Calculated properties

[DFT-HSE06] Ca16Bi31ScO64 (space group Cm): calculated band gap = 2.89 eV
[RPBE] IrBe (space group Pm-3m), (110) facet (remark: on (110), next to Be and Ir, at a higher saddle than the lowest, with the bond at 1.26 Å): transition-state energy for splitting N2 in RPBE = 1.36 eV